Calculated properties

compound & space group & theory & formation energy [eV/atom] \\
\hline
C$_5$H$_{12}$GaN & P2$_1$/c & r2SCAN+rVV10 & -0.14 \\
Zn$_3$Co$_2$Hf$_3$ & P$\bar{6}$2m & DFT (r2SCAN) & -0.27 \\
IrRhV$_2$ & Cmmm & DFT (r2SCAN) & -0.51 \\
NiAg$_2$K$_3$F$_9$ & P$\bar{3}$m1 & r2SCAN+U & -2.25 \\
CsMnAmSe3 & Cmcm & r2SCAN+rVV10 & -1.51 \\
Mg2ScMoO6 & P1 & r2SCAN+U & -2.88 \\
Y$_6$Ge$_2$AsTe$_3$ & C2/m & r2SCAN+rVV10 & -1.56 \\
Al$_3$NiY$_2$ & P6$_3$/mmc & DFT (r2SCAN) & -0.56 \\
C$_6$H$_4$AgNO$_2$ & P2$_1$/c & r2SCAN+rVV10 & -0.22 \\
SrMgAg2In2 & P-3m1 & DFT (r2SCAN) & -0.33 \\
Bi$_3$CuPd$_{12}$ & P4/mmm & DFT (r2SCAN) & -0.20 \\
FeNb$_3$Zr$_2$ & R$\bar{3}$m & DFT (r2SCAN) & -0.01 \\
ScBa$_2$P$_2$ & Ibam & r2SCAN+rVV10 & -1.29 \\
PdIr$_3$Sc$_4$ & P4/mmm & DFT (r2SCAN) & -1.07 \\
GaBa$_2$Te$_4$ & P2$_1$/m & r2SCAN+rVV10 & -1.36 \\
C$_{17}$H$_{18}$O$_5$ & C2 & r2SCAN+rVV10 & -0.27 \\
LiTeF$_5$ & Cc & DFT (r2SCAN) & -2.52 \\
NbAm$_3$O$_6$ & P2$_1$/c & DFT (r2SCAN) & -3.08 \\
SnMgLa$_2$C & P4/mmm & DFT (r2SCAN) & -0.50 \\
CuPd$_{14}$Sb & Amm2 & DFT (r2SCAN) & -0.11 \\
Os$_2$Th$_2$Ge$_2$C & C2/m & DFT (r2SCAN) & -0.60 \\
Al$_2$Ag$_2$Cu$_3$ & C2/m & DFT (r2SCAN) & -0.10 \\
Pd$_2$CoS$_2$ & Ibam & DFT (r2SCAN) & -0.29 \\
ScNi4In8 & I4/mmm & DFT (r2SCAN) & -0.16 \\